Computed values

PET-MAD-S 1.6 (machine-learned potential) gives KNa2LaI6 (R3) a C44 of 6.38 GPa, a VRH Poisson's ratio of 0.335, a longitudinal wave speed c_L in a polycrystal of 2.244 km/s, a transverse wave speed c_T in a polycrystalline solid of 1.118 km/s and a Debye temperature from elastic wave velocities of 106.6 K.
HSE gives NaCa2AlS4 (I-42m) (remark: doubtful: it relaxed to a cell whose proportions differ from the given one's by over 8%) a lowest ω_opt(Γ) (< 0 if imaginary) of 101.0 1/cm.
HSE predicts that rhombohedral KSrSCl (R3m, no. 160) (remark: doubtful) has a hole eff. mass (directional harmonic avg.) of 1.685 m_e.
r²SCAN gives epsilon-FeSi-type NiSi (-2.4% axial strain in the [001] direction) a lowest ω_opt(Γ) (< 0 if imaginary) of 94.48 1/cm.
HSE gives tetragonal CuIn2AsSe2 (I-4m2, no. 119) ((001)-plane biaxial strain: +1.5%) a computed electronic band gap of 0.4 eV.
r²SCAN predicts that B2Ga2Al3As7 (R3m) has a crystal density of 4.481 g/cm3, an average distance from each atom to its closest neighbor of 2.293 Å, a lattice parameter along the a axis of 3.842 Å, a c-axis length of 66.66 Å and an average B-site bond length (4 nearest neighbors) of 2.253 Å.
PBEsol+SOC gives stannite-type Cu2CoSnSe4 a largest atomic spin magnetic moment of 1.775 μ_B and a largest single-atom μ_orb (magnitude) of 0.152 μ_B.
GGA-PBEsol gives SrPb3S4 (R-3m) (+0.5% uniaxial strain along [1-100]) (remark: without LO-TO splitting) a maximum zone-center phonon frequency (no LO-TO splitting) of 244 1/cm.
BLYP gives rhombohedral KNbO3 (+4.5% axial strain in the [11-20] direction) a computed electronic band gap of 2.4 eV.
r²SCAN gives monoclinic ordered Ta0.25Nb0.75N (Cm, no. 8) (remark: doubtful: two programs disagree under PBEsol) a formation enthalpy of -1.3 eV per atom.
PET-OMAD-S (machine-learned potential) predicts that rocksalt LiH has a longitudinal wave speed c_L in a polycrystal of 10.17 km/s, a transverse wave speed c_T in a polycrystalline solid of 6.667 km/s and a Debye temperature from elastic wave velocities of 1096 K. As measured, LiH (Fm-3m) has a longitudinal speed of sound of 10.05 km/s (polycrystal, 298 K, 7Li isotope, ultrasound), a transverse speed of sound of 7.18 km/s (polycrystal, 298 K, 6Li isotope, ultrasound) and a Debye temperature of 953 K (0 to 300 K, calorimetric, 7LiH, average over temperature range).
HSEsol gives tetragonal TiRh2Li (P4/mmm, no. 123) a DOS near E_F (about ±0.2 eV) of 0.317 states/eV per atom, a Fermi velocity averaged over the Fermi surface of 7.099 10⁵ m/s, a Voigt–Reuss–Hill shear modulus of 75.00 GPa, a modulus of elasticity (Hill average) of 195.1 GPa, a C11 of 296.1 GPa and a C12 of 136.5 GPa.